hydroxylated monoclinic HfO2(-111) surface (terminal OH 2.3 nm⁻², bridging OH 2.3 nm⁻²) after OH-to-F substitution of 3.1 nm⁻², recoil ejection of HfF from the surface, HfF kicked collectively along the outward normal, 5 Hf–O + 1 Hf–F bonds to the surface, Hf depth 1.85 Å below the top atom, cell area 1.31 nm², 0 K by r2SCAN meta-GGA => pre-kick mean Hf-O bond length to the surface 2.20 Å, initial length of the Hf–F bond to the surface 2.18 Å, Hf-F bond length within the group before the kick 1.91 Å, Q_Bader(group) before recoil 2.01 e, Bader charge on the kicked Hf atom before the kick 2.70 e, pre-recoil average Bader net charge of the fluorine atoms bonded to it -0.74 e